We ran r2SCAN+SOC on Bi at the Al position (site 3 of 3) in WAl5 (P6322) (1 out of 30) (remark: doubtful: it includes the strain energy of another functional's geometry) and found that its substitution energy is 3.37 eV.
We ran MACE-MPA-0 (machine-learned potential) on Co substituting for Cu in MgHfNiCu (F-43m) (1 in 8) and found that its substitution energy is -0.25 eV.